With r²SCAN+rVV10, we obtain for the V_S[0] defect in niobium trisulphide-HP (P21/m, No. 11) (lattice site 2e, (x, y, z) = (0.84, 0.25, 0.93), at the S-rich chemical potential) a unrelaxed formation energy of 1.57 eV and a change of net moment of 0.0 μB.

Calculations on the SmZn (111) surface (Pm-3m, No. 221) (top layer Sm, then Zn) with r2SCAN yield a work function of 2.46 eV.

Calculations on the Pt_i defect in platinic oxide (PtO2) (P63mc, No. 186) with r²SCAN+rVV10 with HSE06 band edges (remark: further charges may be stable) yield a transition level above valence band (+2/+1) of 1.05 eV, a transition level below conduction band (+2/+1) of 1.99 eV, a transition level above valence band (+1/0) of 2.05 eV and a transition level below conduction band (+1/0) of 0.99 eV.

Calculations on the (100) surface of Ba2La2Se5 (Cmce) (ending in Ba over 2 Se) with r²SCAN+rVV10 yield a tensile surface stress averaged over directions of 0.5 N/m.

With r2SCAN, we obtain for Ti_Hf-N_i in monoclinic hafnium(IV) oxide (P21/c, No. 14) (remark: Ti_Hf–N_i(+5) may not be converged; Ti_Hf–N_i can rearrange into a lower defect) a transition level above valence band (+5/+3) of -0.42 eV.

Calculations on F on O's site in CsNaTiO3 (Cmcm) (site 8e at 0.29 0 0, in the growth that favours it most) with r²SCAN with HSE06 band edges yield a formation energy with Fermi level in mid gap of -0.53 eV.

With HSE06, we obtain for the O_Cl defect in C3H4BN2Cl3 (P-1, No. 2) (crystallographic site 2i, (x, y, z) = (0.26, 0.25, 0.94)) a transition level above valence band (+1/0) of 0.80 eV, a transition level below conduction band (+1/0) of 4.89 eV, a transition level above valence band (0/-1) of 1.37 eV and a transition level below conduction band (0/-1) of 4.32 eV.

Calculations on the EuIrSi3 (001) surface (I4mm, No. 107) (top layer a half-occupied layer of Eu, then Ir and, on the other side, top layer a half-occupied layer of Eu, then Si) with r2SCAN yield a mean surface energy of 1.75 J/m² and a mean tensile surface stress averaged over directions of 1.0 N/m.